Computed values

- clean Cu2O(111), Cl atom (in C3H7Cl2Si; bonded to Si) of reacted Si(nPr)Cl3 (split into C3H7Cl2Si (on Cu and O) and Cl (on Cu)), θ = 0.81 nm⁻²: HSE06 ΔSCF on r²SCAN+rVV10 geometries (remark: not checked against measurements; another termination may be more stable; the surface is metastable, as it has a lower form; includes a rearrangement of the slab; other products may be lower) Cl 2p3/2 core-level shift relative to Cl bonded to Si in gas-phase Si(nPr)Cl3 -0.81 eV
- wurtzite AlN in P63mc, Y on Al's site next to a vacancy of N, charge -1, spin 1, about Cs symmetry, nucleus: Y with 4 N at 2.20 to 2.89 Å, part of the defect and with the most spin: HSE06 (remark: hardly checked against measurements for such a metal; the ground state is unsure; the orbital term is left out, and may be large; the isotropic part lacks core polarization) smallest-magnitude principal component of A(⁸⁹Y) -5.07 MHz, intermediate-magnitude principal value of the ⁸⁹Y hyperfine tensor -10.5 MHz, largest-magnitude principal value of the ⁸⁹Y hyperfine tensor -18.3 MHz
- the reaction CH3C(CH2)NCHCH* → CH2C(CH2)NCHCH* + H* on Ni/Si-terminated NiSi(010) (axes b < a < c): harmonic transition-state theory on optB88-vdW//rev-vdW-DF2 (remark: the same calculation in rev-vdW-DF2 missed its lab check on barriers) 200 °C forward rate constant, log10(k/s⁻¹) 5.4, 300 °C forward rate constant, log10(k/s⁻¹) 6.6, 400 °C forward rate constant, log10(k/s⁻¹) 7.5, log10 of the reverse reaction rate per site in s⁻¹ at unit coverages and 300 °C 5.7
- encounter complex for gas-phase conversion of Hf(CH3)Cl3 and Al(CH3)3 into Hf(CH3)2Cl2 and Al(CH3)2Cl by ligand exchange, 2S+1 = 1: ωB97X-D3(BJ) separation of the aluminum and chlorine atoms between which the reaction forms a bond 4.21 Å, MBO of the Al–Cl bond that forms in the reaction 0.00
- Ni(CH2CCH2)/SiCl-covered δ-Ni2Si(100) (b < a < c, Ni-terminated, 8.6 SiCl/nm²), simulation cell of 1.05 nm² in the surface plane: rev-vdW-DF2 (remark: this method missed its lab check on clean surfaces; the layer has a lower arrangement that the search missed) formation energy w.r.t. Ni(s) + CH4(g) + H2(g) 5.42 eV
- Mg at the bcc W Σ5 (310)[001] symmetric tilt GB, solute swapped for a W atom 2.1 Å from the plane of the boundary, one per 0.79 nm² of boundary area: r2SCAN (remark: this method missed its lab check) segregation energy relative to a substitutional site in bulk W (negative = favorable segregation) -0.04 eV
- otherwise bare GaN(10-10) with its in-plane lattice constants changed by −1.5%, reaction H* + H* → H2(g) (recombinative desorption) at two bonded surface atoms (Ga-H and N-H), 1.28 nm² slab cell: ωB97M-V//r²SCAN+rVV10 (remark: r2SCAN+rVV10 missed its lab check on barriers) activation energy barrier (Ea) 2.73 eV, Ea,rev (from adsorbed products) 0.86 eV
- cubic SrTiO3, Ge atom occupying a Ti lattice site: DD-RSH-CAM (remark: a further charge may be stable) only stable charge state q 0.00 e